{"compound": "baddeleyite (ZrO₂)", "system": "chlorine–gallium complex (Cl_O–Ga_Zr), charge -1, spin 1/2, on the O site with 3 Zr at a mean 2.09 Å, about C1 symmetry, nucleus: Zr with 7 O at 2.05 to 2.30 Å, 3.29 Å from the atom with the most spin", "method": "DFT-HSE06", "remark": "not checked against measurements; this charge is never the stable one", "⁹¹Zr nuclear quadrupole coupling constant (NQCC) [MHz]": -21.8, "EFG asymmetry (Vxx − Vyy)/Vzz": 0.27}
{"compound": "Ru", "space_group": "P63/mmc", "system": "C-H pair (interstitial C and interstitial H), 96-site supercell, 2.39 Å apart, sharing 3 host neighbours, C beside 6 Ru, H beside 6 Ru", "method": "DFT-r2SCAN", "relaxation volume change ΔV_rel on pairing [Å^3]": 0.0, "largest displacement among the host lattice atoms [Å]": 0.12, "net Bader charge of carbon [e]": -0.83, "shortest carbon-ruthenium distance [Å]": 1.99, "net Bader charge of hydrogen [e]": -0.20, "shortest hydrogen-ruthenium distance [Å]": 1.84}